reaction Ti(CH3CH(CH3)O)(CH3C(CH3)O)* → Ti(CH3CH(CH3)O)* + CH3C(CH3)O* on N/Ti-terminated TiN(100) by r2SCAN+rVV10//rev-vdW-DF2 (remark: the same calculation in rev-vdW-DF2 missed its lab check) → activation energy (Ea) relative to the adsorbed reactant state 2.74 eV
SiH3SiH2SiH2* → SiH2SiH2* + SiH3* reaction on nickel-terminated δ-Ni2Si(100) (axes b < a < c) by r2SCAN+rVV10//rev-vdW-DF2 (remark: the same calculation in rev-vdW-DF2 missed its lab check; an adsorbate has partly split; an earlier saddle may be higher) → activation energy (Ea) relative to the adsorbed reactant state 0.11 eV
CH2CH* → C2H2* + H* on the Al-terminated Al3Ta(110) surface by optB88-vdW//rev-vdW-DF2 (remark: the same calculation in rev-vdW-DF2 missed its lab check) → activation energy (Ea) relative to the adsorbed reactant state 1.05 eV
decomposition of adsorbed Al(CH3CH(CH2)CH3)(acac) to adsorbed Al(acac) and CH3CH(CH2)CH3 fragments on NiAl(110) with Al/Ni termination, acac: acetylacetonate by optB88-vdW//rev-vdW-DF2 (remark: the same calculation in rev-vdW-DF2 missed its lab check) → activation energy (Ea) relative to the adsorbed reactant state 0.98 eV
the reaction cyclo[C(CH2CH3)(O)CHCHCHCH]* → cyclo[C(CH2CH3)(O)CCHCHCH]* + H* on Ru(10-15) by RPBE//rev-vdW-DF2 → activation energy (Ea) relative to the adsorbed reactant state 0.90 eV
H-transfer step from adsorbed CH3N(C)CH2CNCH to the Ni(111) surface, CH3N(C)CH2CNCH* → CH3N(C)CH2CNC* + H* by r2SCAN+rVV10//rev-vdW-DF2 (remark: the same calculation in rev-vdW-DF2 missed its lab check) → activation energy (Ea) relative to the adsorbed reactant state 0.49 eV
reaction Co(iPr-amd)* → Co* + iPr-amd* on Co/Si-terminated CoSi2(110), iPr-amd: N,N'-diisopropylacetamidinate by optB88-vdW//rev-vdW-DF2 (remark: the same calculation in rev-vdW-DF2 missed its lab check) → activation energy (Ea) relative to the adsorbed reactant state 0.40 eV
reaction cyclo[CH2CH2CH2CHCHCH]* → chd* + H* on Si-terminated C49-TiSi2(021) (axes a < c < b), chd: 1,3-cyclohexadiene by rev-vdW-DF2 (remark: this method missed its lab check; the surface itself rearranges) → activation energy (Ea) relative to the adsorbed reactant state 1.16 eV
release of N,N'-dimethylacetamidinate from adsorbed Al(Me-amd)(CH3)2 as Me-amd*, leaving Al(CH3)2*, on Al/Sc-terminated Al3Sc(111), Me-amd: N,N'-dimethylacetamidinate by rev-vdW-DF2 (remark: this method missed its lab check) → activation energy (Ea) relative to the adsorbed reactant state 0.39 eV, saddle-point energy with respect to the gaseous reactant -0.93 eV
C5H6(ad) → C5H5(ad) + H(ad) on TaSi2(10-12) (Si-terminated) by RPBE//rev-vdW-DF2 (remark: a much lower path may exist) → activation energy (Ea) relative to the adsorbed reactant state 0.99 eV, saddle-point energy with respect to the gaseous reactant 0.83 eV
SiHI3* → SiI3* + H* on the Si-terminated NiSi2(111) surface by RPBE//rev-vdW-DF2 (remark: the reactant is unbound in this method, so this means little) → activation energy (Ea) relative to the adsorbed reactant state 0.34 eV
H-transfer step from adsorbed HCHO to the Pt(111) surface, HCHO* → HCO* + H* by r2SCAN+rVV10//rev-vdW-DF2 (remark: the same calculation in rev-vdW-DF2 missed its lab check) → activation energy (Ea) relative to the adsorbed reactant state 0.19 eV, saddle-point energy with respect to the gaseous reactant -0.85 eV
cleavage of hydrogen from surface-bound CH3NH2, with CH2NH2 and H both staying adsorbed, on tetragonal MoSi2(112) terminated by silicon by r2SCAN+rVV10//rev-vdW-DF2 (remark: the same calculation in rev-vdW-DF2 missed its lab check; the barrier may be too low, as DFT didn't follow the whole path) → activation energy (Ea) relative to the adsorbed reactant state 1.91 eV, saddle-point energy with respect to the gaseous reactant 0.50 eV
CH3C(CH)CH3* ⟶ CH3C(C)CH3* + H* at the Al-terminated (110) facet of γ-phase TiAl by r2SCAN+rVV10//rev-vdW-DF2 (remark: the same calculation in rev-vdW-DF2 missed its lab check; the slab's lower magnetic state isn't used) → activation energy (Ea) relative to the adsorbed reactant state 0.39 eV
the reaction MoCl* → Mo* + Cl* on Mo(321) by optB88-vdW//rev-vdW-DF2 (remark: the same calculation in rev-vdW-DF2 missed its lab check) → activation energy (Ea) relative to the adsorbed reactant state 0.22 eV
the reaction Al(Me-amd)Cl2* → AlCl2* + Me-amd* on Al/Ir-terminated IrAl(110), Me-amd: N,N'-dimethylacetamidinate by RPBE//rev-vdW-DF2 → activation energy (Ea) relative to the adsorbed reactant state 0.03 eV, saddle-point energy with respect to the gaseous reactant -0.18 eV
the reaction HCHO* → CH2* + O* on Si-terminated PtSi(011) (axes b < a < c) by RPBE//rev-vdW-DF2 → activation energy (Ea) relative to the adsorbed reactant state 1.08 eV, saddle-point energy with respect to the gaseous reactant -0.44 eV
CHCHCH* → C2H2* + CH* reaction on silicon-terminated IrSi(011) (axes b < a < c) by optB88-vdW//rev-vdW-DF2 (remark: the same calculation in rev-vdW-DF2 missed its lab check) → activation energy (Ea) relative to the adsorbed reactant state 1.92 eV
SiHN(CH3)2(ads) → SiN(CH3)2(ads) + H(ads) on CoSi(100) with mixed Co/Si termination by rev-vdW-DF2 (remark: this method missed its lab check) → activation energy (Ea) relative to the adsorbed reactant state 0.36 eV
CH3N(CH)NH2* → CH3NCH* + NH2* on Co(0001) by RPBE//rev-vdW-DF2 → activation energy (Ea) relative to the adsorbed reactant state 0.40 eV
H-transfer step from adsorbed CH3NHC to the W(110) surface, CH3NHC* → CH3NC* + H* by RPBE//rev-vdW-DF2 → activation energy (Ea) relative to the adsorbed reactant state 1.07 eV
H-transfer step from adsorbed HCO to the Rh(111) surface, HCO* → CO* + H* by optB88-vdW//rev-vdW-DF2 (remark: the same calculation in rev-vdW-DF2 missed its lab check) → activation energy (Ea) relative to the adsorbed reactant state 0.39 eV
decomposition of adsorbed CH4 to adsorbed CH3 and adsorbed H on the nitrogen-terminated (10-11) face of ε-TaN by rev-vdW-DF2 (remark: this method missed its lab check) → activation energy (Ea) relative to the adsorbed reactant state 0.32 eV, saddle-point energy with respect to the gaseous reactant -0.11 eV
formation of surface-bound EtCp and one O adatom from the adsorbed ring species cyclo[C(CH2CH3)(O)CHCHCHCH] on Ir(111) by RPBE//rev-vdW-DF2 → activation energy (Ea) relative to the adsorbed reactant state 1.05 eV